{"formula": "LaTaN2S", "sg": "P4mm", "xc": "r2SCAN", "effective mass of holes in the a–b plane [m0]": 1.1, "m*h,∥c [m0]": 23}
{"formula": "Li3Y2US6", "sg": "C2/m", "xc": "r2SCAN", "ΔEf [eV/atom]": -1.98}
{"formula": "BaPd2Ge", "sg": "Cmcm", "xc": "r2SCAN", "absorption cross section per particle volume (C_abs/V) for a small sphere immersed in water, 400 to 700 nm [μm²/μm³]": 21, "absorption cross section per particle volume (C_abs/V) for a small sphere immersed in water, 700 to 1350 nm [μm²/μm³]": 6.1}
{"formula": "RbAgNpTe3", "sg": "Cmcm", "xc": "r²SCAN+rVV10", "Ag–Te nearest-neighbor distance [angstrom]": 2.77, "Np–Te nearest-neighbor distance [angstrom]": 3.07, "Rb–Te nearest-neighbor distance [angstrom]": 3.65}
{"formula": "SrAg2AlS4", "sg": "I222", "xc": "r2SCAN", "R at λ = 450 nm [%]": 15, "R at λ = 550 nm [%]": 15, "R at λ = 633 nm [%]": 15, "R at λ = 650 nm [%]": 16}
{"formula": "La6Mg23", "sg": "Fm-3m", "xc": "r2SCAN", "position of the reflectivity dip [nm]": 480, "reflectance R(λ_dip) [%]": 60}
{"formula": "BaRu2AsP", "sg": "I4mm", "xc": "r2SCAN", "remark": "metallic, and in good metals electrons carry most of the heat", "electronic thermal conductivity κe at 300 K estimated using the Wiedemann-Franz law [W m-1 K-1]": 27, "K/G": 1.95, "longitudinal speed of sound [km/s]": 4.64, "transverse sound velocity [km/s]": 2.56, "Debye-averaged speed of sound [km/s]": 2.85, "Debye temp. [K]": 309, "κL,min [W m-1 K-1]": 0.72}
{"formula": "C9H9N3O5", "sg": "P-1", "xc": "r²SCAN+rVV10", "number of 2p electrons per nitrogen atom in filled states": 2.5, "occupied N 2p band centre relative to the VBM [eV]": -6.47}
{"formula": "Ba2Ni3", "sg": "P-3m1", "xc": "r²SCAN+rVV10", "average Bader volume of Ba [Å3]": 41.6, "average Bader volume of Ni [Å3]": 16.4}
{"formula": "terlinguaite (Hg2OCl)", "xc": "r²SCAN+rVV10", "linear pressure coefficient of Eg [meV/GPa]": -21.4, "calculated band-gap deformation potential dE_g/d ln V [eV]": 0.35, "calculated direct-gap volume deformation potential aV [eV]": 0.70, "inverse volume compressibility [GPa]": 16.1}
{"formula": "Rb2LiRuCl6", "sg": "P-3m1", "xc": "HSE06", "maximum absolute site-projected moment within Ru spheres [μ_B]": 0.77}
{"formula": "LaMgRhGe2", "sg": "I-4m2", "xc": "r2SCAN", "ΔEf [eV/atom]": -0.78}
{"formula": "α-Ce(SO4)2·4H2O", "xc": "r²SCAN+rVV10", "cohesion energy [eV/atom]": 4.34, "density ρ [g/cc]": 3.00, "lab value": "Ce(SO4)2(H2O)4 (orthorhombic Pnma, second modification): density 2.952 g/cm³ (single crystal, X-ray density, yellow form, X-ray diffraction)"}
{"formula": "KCe2Te6", "sg": "Amm2", "xc": "r²SCAN+rVV10", "ΔEf [eV/atom]": -1.21}
{"formula": "SrY2IrO6", "sg": "P21/c", "xc": "r2SCAN", "K/G": 2.34, "longitudinal speed of sound [km/s]": 5.35, "transverse sound velocity [km/s]": 2.79, "Debye-averaged speed of sound [km/s]": 3.12, "Debye temp. [K]": 388, "κL,min [W m-1 K-1]": 1.1}
{"formula": "CaNbGe", "sg": "P4/nmm", "xc": "r2SCAN", "absolute value of the nuclear quadrupole coupling constant of niobium [MHz]": 8.28, "maximum niobium nuclear quadrupole resonance (NQR) frequency [MHz]": 1.38, "main component Vzz of the EFG tensor at Ge [×10²¹ V/m²]": -0.77, "ηQ(Ge)": 0.00, "absolute value of the nuclear quadrupole coupling constant of germanium [MHz]": 3.66, "maximum germanium nuclear quadrupole resonance (NQR) frequency [MHz]": 0.609}
{"formula": "K3LiNiO4", "sg": "C2/c", "xc": "r²SCAN+U", "Curie temperature [K]": 11, "mean-field ordering temperature [K]": 26, "Curie-Weiss temperature θCW [K]": 26, "magnon bandwidth [meV]": 13, "spin-wave stiffness [meV Å²]": 13, "A_exch [pJ/m]": 0.08}
{"formula": "Sc2CoZn3", "sg": "R-3m", "xc": "r2SCAN", "colour parameter L*": 81, "CIELAB a*": 2, "b* value": 8, "CIE 1976 a,b chroma": 8}
{"formula": "CrSn2F6", "sg": "P-1", "xc": "r²SCAN+U+rVV10", "largest local spin moment inside an integration sphere [μ_B]": 3.10}
{"formula": "Ti2Pd9Te", "sg": "P4/mmm", "xc": "r2SCAN", "free-carrier plasma energy without interband screening [eV]": 3.13, "minimum unscreened plasma energy over polarizations [eV]": 2.03, "opaque-surface solar absorptance α_sol [%]": 39, "visible light transmittance of a 10 nm film [%]": 13, "width of the energy range where the principal components of Re ε differ in sign [eV]": 0.00, "avg. Im ε_inter for λ from 800 to 2500 nm": 35}
{"formula": "LiNiPaSe3", "sg": "P21/m", "xc": "HSE06", "calculated energy band gap [eV]": 0.83}
{"formula": "RhZn13", "sg": "C2/m", "xc": "r2SCAN", "free-carrier plasma energy without interband screening [eV]": 5.69, "minimum unscreened plasma energy over polarizations [eV]": 5.54, "lowest plasmon excitation energy [eV]": 13.49, "LSPR quality factor −ε′/ε″ (λ = 633 nm)": 0.14, "opaque-surface solar absorptance α_sol [%]": 32, "visible light transmittance of a 10 nm film [%]": 11}
{"formula": "Zr3PtAu2Al3", "sg": "P-62m", "xc": "r2SCAN", "number of 3p electrons per aluminum atom in filled states": 2.5, "Al 3p-band center vs. EF (occupied states) [eV]": -3.34}
{"formula": "Fr2NaCmF6", "sg": "Fm-3m", "xc": "r2SCAN", "shortest Cm–F bond length [angstrom]": 2.28, "Na–F nearest-neighbor distance [angstrom]": 2.35, "Fr–F nearest-neighbor distance [angstrom]": 3.27}